Simulation summary

## orthorhombic Mo3 Ta1 Ti2 [Cmmm, No. 65], uniaxial [100] strain of +2%
PET-OMAD-S (machine-learned potential) results
lowest optical phonon at the zone centre (negative if imaginary): 118.0 cm⁻¹

## B2 nickel monoaluminide, uniaxial [110] strain of +2%
EAM (force field) results
lowest optical phonon at the zone centre (negative if imaginary): 312.6 cm⁻¹

## Be2Mg3Se5 [R3m]
HSE results
lowest optical phonon at the zone centre (negative if imaginary): 33.64 cm⁻¹

## YSc2AlN4 [Pm]
GGA-PBEsol results
lowest optical phonon at the zone centre (negative if imaginary): 98.91 cm⁻¹
mean electronic relative permittivity: 6.731
long-wavelength refractive index (mean over directions): 2.594

## tetragonal K1 Na2 O4 P1 [I4̄2m, No. 121]
r²SCAN results
lowest optical phonon at the zone centre (negative if imaginary): 133.3 cm⁻¹
mean electronic relative permittivity: 2.298
long-wavelength refractive index (mean over directions): 1.516
birefringence (extraordinary less ordinary index): 0.012

## trigonal Cd1 Mg2 O3 [P3m1, No. 156]
GGA-PBEsol results
lowest optical phonon at the zone centre (negative if imaginary): 63.53 cm⁻¹

## trigonal Ba1 Se3 Y2 [P3̄m1, No. 164]
r²SCAN results
lowest optical phonon at the zone centre (negative if imaginary): 80.95 cm⁻¹

## tetragonal Ge2 Nb1 W2 Zr1 [P4mm, No. 99]
HSE results
lowest optical phonon at the zone centre (negative if imaginary): 104.6 cm⁻¹